| compound | symmetry | system | method | remark | result |
|---|---|---|---|---|---|
| double perovskite MgLa2IrO6 (010) surface | - | d_slab = 5.6 Å | PBEsol | - | surface energy 1.46 J/m2 |
| Al1 Cu2 (10-10) surface | P-3m1, No. 164 | d_slab = 7.1 Å | r2SCAN+D3(BJ)-ATM | doubtful: the cells may differ in a second way, such as a distortion that only some of them made, so their differences needn't come from the stated change | surface energy 1.81 J/m2 |
| Ca1 O4 Pt2 | P4_2/mmc, No. 131 | Pb on the Pt site, site fraction 1/8 | r2SCAN | - | substitution energy 0.08 eV |
| ordered Hf0.8Zr0.2S0.8Se1.2 | - | free-standing 2D crystal | PBEsol | - | calculated widest gap near the Fermi level 0.503 eV; calculated gap between filled and empty levels 0.503 eV |